Tl2In2Br5Cl (P1) / r2SCAN / Voigt–Reuss–Hill shear modulus: 3.66 GPa / VRH Young's modulus: 10.14 GPa / Γ-point frequency of the computational cell's topmost phonon branch: 206.5 cm-1 / νH: 0.386 / speed of sound (longitudinal, polycrystalline): 1.986 km s⁻¹ / speed of sound (shear waves, polycrystal): 0.857 km s⁻¹
Au3GaSb2 (I4/mmm) / PET-OMat-S (machine-learned potential) / Voigt–Reuss–Hill shear modulus: 8.00 GPa / VRH Young's modulus: 23.07 GPa / elastic constant C11: 80.40 GPa / elastic constant C12: 75.56 GPa / elastic constant C13: 48.45 GPa / elastic constant C33: 94.39 GPa
ZnPbP2 (I-42d) / WC / Voigt–Reuss–Hill shear modulus: 32.64 GPa / VRH Young's modulus: 84.09 GPa / elastic constant C11: 94.09 GPa / elastic constant C12: 55.14 GPa / elastic constant C13: 50.22 GPa / elastic constant C33: 96.15 GPa
Ti2Pd2Zn2InAl (P-4m2) / PET-OMat-S (machine-learned potential) / Voigt–Reuss–Hill shear modulus: 33.79 GPa / VRH Young's modulus: 92.59 GPa / elastic constant C11: 193.8 GPa / elastic constant C12: 50.71 GPa / elastic constant C13: 111.4 GPa / elastic constant C33: 134.6 GPa
Mg2Zn3S2Te3 (R3m) / PET-MAD-S 1.6 (machine-learned potential) / Voigt–Reuss–Hill shear modulus: 21.52 GPa / VRH Young's modulus: 56.28 GPa / elastic constant C11: 81.91 GPa / elastic constant C12: 32.95 GPa / elastic constant C13: 28.84 GPa / elastic constant C33: 94.53 GPa
ordered Cs0.25K0.75Cl (Cmmm) / PET-OMAD-S (machine-learned potential) / Voigt–Reuss–Hill shear modulus: 8.67 GPa / VRH Young's modulus: 21.99 GPa / νH: 0.268 / speed of sound (longitudinal, polycrystalline): 3.338 km s⁻¹ / speed of sound (shear waves, polycrystal): 1.880 km s⁻¹ / Debye characteristic temperature from elastic data: 193.8 K
Rb3KCu4O4 (Imm2) / PBEsol / Voigt–Reuss–Hill shear modulus: 7.92 GPa / VRH Young's modulus: 21.60 GPa / Γ-point frequency of the computational cell's topmost phonon branch: 623.4 cm-1 / formation energy referenced to the Cmcm phases of KCuO and RbCuO: 3.505 meV atom⁻¹ / νH: 0.364 / speed of sound (longitudinal, polycrystalline): 3.145 km s⁻¹
Hg6S2TeSe3 (P1) / PBEsol / Voigt–Reuss–Hill shear modulus: 14.45 GPa / VRH Young's modulus: 39.66 GPa / Γ-point frequency of the computational cell's topmost phonon branch: 256.0 cm-1 / formation energy referenced to the Cc phases of Hg3SSe2 and Hg3STe2: 3.339 meV atom⁻¹ / νH: 0.373 / speed of sound (longitudinal, polycrystalline): 2.997 km s⁻¹
FrCs2I2Br (Cm) / PET-MAD-S 1.6 (machine-learned potential) / Voigt–Reuss–Hill shear modulus: 3.60 GPa / VRH Young's modulus: 9.43 GPa / νH: 0.309 / speed of sound (longitudinal, polycrystalline): 1.804 km s⁻¹ / speed of sound (shear waves, polycrystal): 0.948 km s⁻¹ / Debye characteristic temperature from elastic data: 82.12 K
InGa5As6 (P31m) / GFN1-xTB (tight binding) / Voigt–Reuss–Hill shear modulus: 26.23 GPa / VRH Young's modulus: 68.64 GPa / Γ-point frequency of the computational cell's topmost phonon branch: 241.9 cm-1 / formation energy referenced to the P63mc phases of InAs and GaAs: -111.1 meV atom⁻¹ / νH: 0.308 / estimated Vickers hardness (empirical correlation): 3.961 GPa
Nb2ZrTiN4 (P3m1) / PET-OMAD-S (machine-learned potential) / Voigt–Reuss–Hill shear modulus: 144.1 GPa / VRH Young's modulus: 366.4 GPa / elastic constant C11: 467.7 GPa / elastic constant C12: 167.4 GPa / elastic constant C13: 161.5 GPa / elastic constant C33: 488.1 GPa
GaAsO4 (gallium arsenate) (C2221) / PET-OMAD-S (machine-learned potential) / Voigt–Reuss–Hill shear modulus: 18.04 GPa / VRH Young's modulus: 40.13 GPa / νH: 0.112 / speed of sound (longitudinal, polycrystalline): 3.281 km s⁻¹ / speed of sound (shear waves, polycrystal): 2.168 km s⁻¹ / Debye characteristic temperature from elastic data: 286.1 K